| Compound | Symmetry | Theory | Remark | Result |
|---|---|---|---|---|
| CsFe2P5O16 | Pc | r²SCAN+U | - | C44 31.9 GPa; C55 31.4 GPa; C66 38.0 GPa; C15 -3.3 GPa; C25 -12.0 GPa; C35 -13.4 GPa |
| C15H22O | P21 | r²SCAN+rVV10 | - | C46 -0.4 GPa |
| SOCl2 | P21/c | r²SCAN+rVV10 | - | C44 6.4 GPa; C55 4.1 GPa; C66 7.7 GPa; C15 1.6 GPa; C25 -1.4 GPa; C35 -1.0 GPa |
| Ba2MgO3 | C2/c | r2SCAN | - | C46 -2.6 GPa |
| TiNb3(PO4)6 | P1 | r²SCAN+U | - | C24 -12.6 GPa; C25 0.8 GPa; C26 -0.2 GPa; C34 0.6 GPa; C35 1.9 GPa; C36 -0.5 GPa |
| Rh6CuZn | C2/m | r2SCAN | - | C44 138 GPa; C55 96.8 GPa; C66 139 GPa; C15 -29.2 GPa; C25 -4.0 GPa; C35 33.6 GPa |
| IrInH6 | C2 | r²SCAN+rVV10 | elastically unstable | C44 -0.7 GPa; C55 8.1 GPa; C66 31.5 GPa; C15 0.7 GPa; C25 0.4 GPa; C35 0.8 GPa |
| Sc2CuSe | Cmcm | r2SCAN | - | C44 52.4 GPa; C55 79.8 GPa; C66 37.3 GPa |
| L21 Ni2FeGa | - | r2SCAN | - | C11 184 GPa; C12 186 GPa; C44 112 GPa |
| Ni2AlP | P21/c | r2SCAN | - | C11 217 GPa; C12 142 GPa; C13 134 GPa; C22 207 GPa; C23 113 GPa; C33 267 GPa |
| K5H3S5O14 | C2/m | r2SCAN | - | C44 7.5 GPa; C55 7.0 GPa; C66 12.0 GPa; C15 1.8 GPa; C25 7.1 GPa; C35 -0.3 GPa |
| Zr3ZnO | Cmcm | r2SCAN | - | C11 250 GPa; C12 112 GPa; C13 90.1 GPa; C22 220 GPa; C23 87.1 GPa; C33 244 GPa |
| AgPdInO4 | Imma | r2SCAN | - | C44 44.7 GPa; C55 39.6 GPa; C66 22.5 GPa |
| ScTiTa2C4 | P2/m | r2SCAN | - | C44 210 GPa; C55 213 GPa; C66 213 GPa; C15 -11.9 GPa; C25 12.3 GPa; C35 1.0 GPa |
| Ba2LaCr2TaO8 | P4/mmm | r²SCAN+U | - | C11 346 GPa; C12 86.8 GPa; C13 66.1 GPa; C33 180 GPa; C44 77.9 GPa; C66 107 GPa |
| monoclinic Sr2ScSbO6 | - | r2SCAN | - | C11 278 GPa; C12 102 GPa; C13 110 GPa; C22 279 GPa; C23 85.5 GPa; C33 279 GPa |
| MoGa4 | Im-3m | r2SCAN | - | C11 161 GPa; C12 67.4 GPa; C44 87.4 GPa |
| TiRhPdIn | I-4m2 | r2SCAN | - | C11 200 GPa; C12 170 GPa; C13 150 GPa; C33 254 GPa; C44 80.9 GPa; C66 118 GPa |
| YPd2Au3 | Imm2 | r2SCAN | - | C11 227 GPa; C12 91.1 GPa; C13 122 GPa; C22 196 GPa; C23 116 GPa; C33 185 GPa |
| WP4O12 | C2/m | r²SCAN+U | - | C11 123 GPa; C12 8.2 GPa; C13 18.5 GPa; C22 23.5 GPa; C23 14.4 GPa; C33 57.3 GPa |
| monoclinic Dy2O3 | C2/m | r2SCAN | - | C46 7.7 GPa |
| Sc5Rh2Ga5 | Immm | r2SCAN | - | C11 180 GPa; C12 54.2 GPa; C13 86.8 GPa; C22 188 GPa; C23 62.9 GPa; C33 181 GPa |
| CaPtZn2Ga | Imm2 | r2SCAN | - | C11 90.8 GPa; C12 58.2 GPa; C13 86.2 GPa; C22 106 GPa; C23 77.4 GPa; C33 127 GPa |
| La3ZnSi3 | Imm2 | r2SCAN | - | C44 43.9 GPa; C55 42.9 GPa; C66 68.1 GPa |
| SrPd5Te2 | Immm | r2SCAN | - | C11 116 GPa; C12 64.7 GPa; C13 69.7 GPa; C22 176 GPa; C23 98.9 GPa; C33 139 GPa |
| BaPt6B4 | P-3m1 | r2SCAN | - | C11 214 GPa; C12 162 GPa; C13 112 GPa; C33 440 GPa; C44 28.4 GPa; C14 -0.8 GPa |
| Ba2MgSnS5 | Cmc21 | r²SCAN+rVV10 | - | C44 19.1 GPa; C55 23.6 GPa; C66 26.3 GPa |
| CoW(PO4)2 | P21/m | r²SCAN+U | - | C44 39.9 GPa; C55 37.1 GPa; C66 27.4 GPa; C15 8.5 GPa; C25 11.8 GPa; C35 5.9 GPa |
| ordered GeTe0.75Se0.25 | R3m | r²SCAN+rVV10 | - | C11 95.3 GPa; C12 21.1 GPa; C13 24.3 GPa; C33 38.4 GPa; C44 35.8 GPa; C14 21.6 GPa |
| Cd2SiAs4 | Pnma | r2SCAN | - | C44 21.5 GPa; C55 22.9 GPa; C66 17.6 GPa |
| Sc4C2AsS | P-6m2 | r2SCAN | - | C11 229 GPa; C12 81.9 GPa; C13 63.9 GPa; C33 260 GPa; C44 89.5 GPa |
| Ca3AgZn3 | C2/m | r2SCAN | - | C46 1.5 GPa |